MnTeO3 (space group #62) / a study of an altermagnet's splitting in HSE06 (with PBEsol's k-mesh correction) (remark: from a coarse k-mesh) / average altermagnetic spin splitting (HSE06): 0.025 eV
Ti2SbTe2 (space group #166) / DFT-PBE / mass per unit volume: 6.04 g/cc / energy above the lowest-energy combination of other phases: 91 meV/atom / cohesive energy: 4.17 eV atom⁻¹ / total DOS at the Fermi energy: 0.63 per eV per atom